{"compound": "ZrPd₂Si₂", "space_group": "Cmc2₁", "system": "(010) surface plane, 11.2 Å thick layer", "method": "rev-vdW-DF2", "work function [eV]": 4.50}